Simulation summary

At the GGA-PBEsol level, Pb2O3 (space group Cmcm) (-2% uniaxial strain along [100]) shows a lattice constant a of 3.284 Å, a lattice constant b of 11.15 Å, a lattice constant c of 8.188 Å, a density of 10.25 g/cm³, a mean distance to the nearest neighbour of 2.238 Å and a shortest distance from Pb to its first shell of neighbours of 2.199 Å. Experimentally, unstrained Pb2O3 (P21/c) has a density of 10.05 g/cm³ (298 K).
According to rev-vdW-DF2, In4C2Sn (space group R3m) (+4.5% biaxial strain in the (0001) plane) has a lattice constant a of 3.751 Å, a lattice constant c of 39.89 Å, a density of 6.169 g/cm³, a mean distance to the nearest neighbour of 2.535 Å, a shortest distance from Sn to its first shell of neighbours of 2.919 Å and a longest distance from Sn to its first shell of neighbours of 2.919 Å.